Computed values

Task: estimate the r2SCAN meta-GGA result for AlB2-type BaGa$_{2}$.
Answer: interband ε2 (3 eV) 12 and interband ε2 (5 eV) 8.0

Q: What does r2SCAN meta-GGA give for W$_{5}$Mn (Cmmm)?
A: The interband ε2 (0.5 eV) is 70, the interband ε2 (0.75 eV) is 58, the interband ε2 (1 eV) is 52, the interband ε2 (1.25 eV) is 50, the interband ε2 (1.5 eV) is 39 and the interband ε2 (2 eV) is 26.

Q: What does r2SCAN meta-GGA give for Mg$_{3}$Pd$_{4}$As (R$\bar{3}$m)?
A: The interband ε2 (0.5 eV) is 69, the interband ε2 (0.75 eV) is 43, the interband ε2 (1 eV) is 35, the interband ε2 (1.25 eV) is 25, the interband ε2 (1.5 eV) is 23 and the interband ε2 (2 eV) is 15.

Q: What does r2SCAN meta-GGA give for Sr3Pd6Ga2 (Im-3m)?
A: The interband ε2 (0.5 eV) is 67, the interband ε2 (0.75 eV) is 36, the interband ε2 (1 eV) is 32, the interband ε2 (1.25 eV) is 21, the interband ε2 (1.5 eV) is 16 and the interband ε2 (2 eV) is 12.

Task: estimate the r2SCAN meta-GGA result for SrMn$_{3}$Ge$_{2}$ (P6$_{3}$/mmc).
Answer: interband ε2 (3 eV) 8.8 and interband ε2 (5 eV) 7.8

Task: estimate the r2SCAN meta-GGA result for Sc$_{6}$As$_{2}$P$_{3}$Se (C2/m).
Answer: interband ε2 (0.5 eV) 1.0, interband ε2 (0.75 eV) 1.4, interband ε2 (1 eV) 3.6, interband ε2 (1.25 eV) 7.7, interband ε2 (1.5 eV) 9.5 and interband ε2 (2 eV) 11

Task: estimate the r2SCAN meta-GGA result for PbFCl-type EuOCl (P4/nmm).
Answer: interband ε2 (3 eV) 0.68 and interband ε2 (5 eV) 0.12

Task: estimate the r2SCAN+rVV10 result for TiAsTe4 (C2/m).
Answer: interband ε2 (3 eV) 18 and interband ε2 (5 eV) 4.9

Q: What does r2SCAN meta-GGA give for MgRh$_{2}$PdC (P4/mmm)?
A: The interband ε2 (0.5 eV) is 41, the interband ε2 (0.75 eV) is 41, the interband ε2 (1 eV) is 38, the interband ε2 (1.25 eV) is 36, the interband ε2 (1.5 eV) is 34 and the interband ε2 (2 eV) is 22.

Q: What does r2SCAN meta-GGA give for TiRh4Pt4 (Cm)?
A: The interband ε2 (0.5 eV) is 207, the interband ε2 (0.75 eV) is 124, the interband ε2 (1 eV) is 78, the interband ε2 (1.25 eV) is 60, the interband ε2 (1.5 eV) is 48 and the interband ε2 (2 eV) is 35.

Task: estimate the r2SCAN meta-GGA result for ScAs (P6$_{3}$/mmc).
Answer: interband ε2 (0.5 eV) 10, interband ε2 (0.75 eV) 11, interband ε2 (1 eV) 13, interband ε2 (1.25 eV) 13, interband ε2 (1.5 eV) 12 and interband ε2 (2 eV) 11

Task: estimate the r2SCAN meta-GGA result for Rh$_{2}$Te$_{3}$ (R$\bar{3}$c).
Answer: interband ε2 (3 eV) 19 and interband ε2 (5 eV) 5.7

Q: What does r2SCAN meta-GGA give for Y2ScZnO (P4/mmm)?
A: The interband ε2 (0.5 eV) is 10, the interband ε2 (0.75 eV) is 12, the interband ε2 (1 eV) is 17, the interband ε2 (1.25 eV) is 22, the interband ε2 (1.5 eV) is 24 and the interband ε2 (2 eV) is 22.

Task: estimate the r2SCAN meta-GGA result for Ir2PdZn8 (Cmmm).
Answer: interband ε2 (0.5 eV) 76, interband ε2 (0.75 eV) 60, interband ε2 (1 eV) 42, interband ε2 (1.25 eV) 28, interband ε2 (1.5 eV) 24 and interband ε2 (2 eV) 16

Q: What does r2SCAN meta-GGA give for RhGaSn3 (C2/m)?
A: The interband ε2 (0.5 eV) is 64, the interband ε2 (0.75 eV) is 47, the interband ε2 (1 eV) is 48, the interband ε2 (1.25 eV) is 41, the interband ε2 (1.5 eV) is 38 and the interband ε2 (2 eV) is 34.

Task: estimate the r2SCAN meta-GGA result for Ca$_{4}$PtAg$_{3}$ (P4/mmm).
Answer: interband ε2 (0.5 eV) 14, interband ε2 (0.75 eV) 6.2, interband ε2 (1 eV) 7.1, interband ε2 (1.25 eV) 14, interband ε2 (1.5 eV) 18 and interband ε2 (2 eV) 8.7

Q: What does r2SCAN meta-GGA give for MnCo$_{2}$Zn$_{2}$ (R$\bar{3}$m)?
A: The interband ε2 (3 eV) is 13 and the interband ε2 (5 eV) is 6.8.

Task: estimate the r2SCAN+rVV10 result for Sr$_{4}$CaY$_{3}$Te$_{8}$ (R$\bar{3}$m).
Answer: interband ε2 (0.5 eV) 5.9, interband ε2 (0.75 eV) 2.6, interband ε2 (1 eV) 2.3, interband ε2 (1.25 eV) 1.6, interband ε2 (1.5 eV) 1.1 and interband ε2 (2 eV) 1.1

Task: estimate the r2SCAN meta-GGA result for Hf$_{6}$RhIr$_{5}$ (C2/m).
Answer: interband ε2 (0.5 eV) 47, interband ε2 (0.75 eV) 38, interband ε2 (1 eV) 28, interband ε2 (1.25 eV) 24, interband ε2 (1.5 eV) 24 and interband ε2 (2 eV) 21

Q: What does r2SCAN meta-GGA give for Ti$_{2}$Ge$_{3}$Si (C222$_{1}$)?
A: The interband ε2 (0.5 eV) is 28, the interband ε2 (0.75 eV) is 38, the interband ε2 (1 eV) is 29, the interband ε2 (1.25 eV) is 27, the interband ε2 (1.5 eV) is 25 and the interband ε2 (2 eV) is 22.

Task: estimate the r2SCAN meta-GGA result for CoRhGa2 (P4/mmm).
Answer: interband ε2 (0.5 eV) 39, interband ε2 (0.75 eV) 29, interband ε2 (1 eV) 27, interband ε2 (1.25 eV) 25, interband ε2 (1.5 eV) 20 and interband ε2 (2 eV) 16

Q: What does r2SCAN meta-GGA give for ThIrGa (P$\bar{6}$2m)?
A: The interband ε2 (0.5 eV) is 72, the interband ε2 (0.75 eV) is 50, the interband ε2 (1 eV) is 36, the interband ε2 (1.25 eV) is 28, the interband ε2 (1.5 eV) is 25 and the interband ε2 (2 eV) is 19.

Task: estimate the r2SCAN meta-GGA result for BaCa$_{3}$Mg$_{8}$ (R3m).
Answer: interband ε2 (0.5 eV) 86, interband ε2 (0.75 eV) 51, interband ε2 (1 eV) 47, interband ε2 (1.25 eV) 26, interband ε2 (1.5 eV) 14 and interband ε2 (2 eV) 5.8

Task: estimate the r2SCAN meta-GGA result for Li2Au5Cd (I4/mmm).
Answer: interband ε2 (0.5 eV) 64, interband ε2 (0.75 eV) 34, interband ε2 (1 eV) 20, interband ε2 (1.25 eV) 12, interband ε2 (1.5 eV) 8.2 and interband ε2 (2 eV) 4.9